DFT results

| Compound | Case | Method | Remark | Log10 of the rate constant of crossing the barrier in s⁻¹ (from the adsorbed state, 100 °C) | Log10 of the rate constant of crossing the barrier in s⁻¹ (from the adsorbed state, 200 °C) | Log10 of the rate constant of crossing the barrier in s⁻¹ (from the adsorbed state, 300 °C) | Log10 of the rate constant of crossing the barrier in s⁻¹ (from the adsorbed state, 400 °C) |
|---|---|---|---|---|---|---|---|
| α-cristobalite SiO2(101) with 4.9 single silanols per nm² | reaction O-H* + Mg(EtCp)2 → O-Mg(EtCp)* + EtCpH (first ligand exchange), 1.63 nm² cell | transition-state theory on r2SCAN+rVV10 | this method missed its lab check on barriers; the products lie above the transition state | 11.0 | 11.4 | 11.6 | 11.8 |